DFT results

Al₂La (#227), randomly distributed substitutional Al on La sites, La-site fraction 18%, overall site fraction 5.9/100 | PBEsol | shortest La–La distance 3.38 Å | closest La···Al contact 3.13 Å | shortest Al–Al distance 2.67 Å